DFT results

Crystal; Case; Theory; Remark; Result
second intermediate in the aqueous cleavage of the Si-Si bond of SiF3-SiH2PH2 (a cluster model of phosphorus-doped silicon) by HF2⁻; "3 further explicit waters, etchant at 1 mol/L, associative path; at this point: adduct"; B3LYP-D4/C-PCM; -; Si–Si distance to the leaving group 2.398 Å
HfAl2O5 with an amorphous structure; reaction Al-O + H2 → Al-H + H-O of one molecule with one Al-O bond, local environment of one typical 1.79 Å bond: 4 O around the attacked Al, 1 Al and 2 Hf around the leaving O, whose remaining bonds make 120° and 128° with that bond; rev-vdW-DF2 on r2SCAN+rVV10 geometries; "the same calculation in r2SCAN+rVV10 missed its lab check on reaction energies; a learned potential made the glass; other bonds change too; the search is unsure in glasses with a metal; the attacked bond doesn't fully break"; energy change on reaction, starting from the free gas and the gas-free glass (negative when favoured) 2.05 eV
MoF6* → MoF5* + F* on Mo(110) precovered with 23.2 B/nm²; surface cell area 1.12 nm²; rev-vdW-DF2; "this method missed its lab check on clean surfaces' barriers; only an estimate, as no saddle converged"; ETS − EIS, with the adsorbed reactant as initial state 0.18 eV
gas-phase abstraction by H from Ta(N(CH3)2)5, giving Ta(CH3NCH2)(N(CH3)2)4 + H2; -; PBE0-D3(BJ)//ωB97X-D3(BJ); the same calculation in ωB97M-V missed its lab check on activation energies; ΔH‡ (298 K, doublet path, vs. separated reactants) -5.4 kJ/mol